[CCSD(T)//ωB97X-D3(BJ)] gas-phase proton-transfer reaction WCl5 + HBr → WBrCl4 + HCl (remark: the same calculation in ωB97M-V missed its lab check on transition metals' reaction enthalpies; strong spin-orbit coupling is left out): enthalpy of reaction at 298 K = -7.8 kJ mol⁻¹
[r2SCAN-D4//ωB97X-D3(BJ)] the gas-phase protolysis SiH2I2 + HBr → SiHBrI2 + H2: enthalpy of reaction at 298 K = -76.7 kJ mol⁻¹
[PBE0-D3(BJ)//ωB97X-D3(BJ)] gas-phase ligand-exchange reaction HfHF3 + BH3 → HfH2F2 + BH2F (remark: not checked against measurements): enthalpy of reaction at 298 K = 78.9 kJ mol⁻¹
[PBE0-D3(BJ)//ωB97X-D3(BJ)] gas-phase protolysis Co(tmeda)Cl2 + HN(CH3)2 → Co(N(CH3)2)(tmeda)Cl + HCl, tmeda: tetramethylethylenediamine (remark: the same calculation in ωB97M-V missed its lab check on transition metals' reaction enthalpies): enthalpy of reaction at 298 K = 132.6 kJ mol⁻¹